r2SCAN meta-GGA predicts that Ge3 Pb1 Te4 (R3m, rhombohedral) (at 1 GPa) has a photon energy at which the absorption coefficient reaches 10 μm⁻¹ of 1.142 eV, a power reflection coefficient at 589 nm of 57.45 %, an index of refraction n for 589 nm light of 5.150, an Im(ñ) at 589 nm of 3.255, an index of refraction n for 193 nm light of 0.921 and an Im(ñ) at 193 nm of 1.952.